[GW (G₀W₀@HSE06)] Ga4BSbAs4 [Imm2, orthorhombic]: calculated E_g = 0.87 eV
[GW (G₀W₀@r²SCAN)] Bi2SiN2O2 [P-3m1, trigonal], at the lattice parameters of Bi2CN2O2: calculated E_g = 1.23 eV
[r2SCAN] Mg2SiO4 [P-3m1, trigonal], -2.25% axial strain along [1-100] at fixed cross-section: calculated E_g = 5.78 eV [experiment: unstrained Mg2SiO4 (forsterite, Pnma): band gap 7.8 eV]
[HSE06] OsMoKO6 [P312, trigonal], at the lattice parameters of KCrOsO6: calculated E_g = 1.54 eV